Simulation summary

According to optB86b-vdW, TaNbRu₄Ni₂ intermetallic (No. 139) has a formation energy per atom of -0.22 eV/atom. According to DFT (r2SCAN), HfTi₄S₃Se₇ (No. 156) (remark: doubtful: it includes the strain energy of another functional's geometry) has a formation energy per atom of -1.40 eV/atom. At the DFT (r2SCAN) level, Zr2PdSi2 (P4/mbm) shows a formation energy per atom of -0.96 eV/atom. According to DFT (PBEsol), ScZrMn₄ intermetallic (No. 216) has a formation energy per atom of -0.20 eV/atom. According to WC, Hf4N4SO (Cmmm) (remark: doubtful: it includes the strain energy of another functional's geometry) has a formation energy per atom of -1.93 eV/atom. According to DFT (r2SCAN), CuRh₃Al₄ intermetallic (No. 229) has a formation energy per atom of -0.91 eV/atom. According to DFT (PBEsol), ScV2N (Cmmm) has a formation energy per atom of -0.82 eV/atom. At the vdW-DF3-opt1 level, ReMo₂S₃Se₂Te (No. 8) shows a formation energy per atom of -0.60 eV/atom. According to hybrid DFT (HSE06), AgCuZnSiSe4 (I-4) has a formation energy per atom of -0.50 eV/atom. According to MS2, strontium magnesium oxide (SrMgO₂) (No. 129) has a formation energy per atom of -2.78 eV/atom. At the DFT (PBEsol) level, ordered YIn₁.₅Al₁.₅ (No. 47) shows a formation energy per atom of -0.43 eV/atom. According to LAK, Mg₅Li intermetallic (No. 189) has a formation energy per atom of -0.03 eV/atom.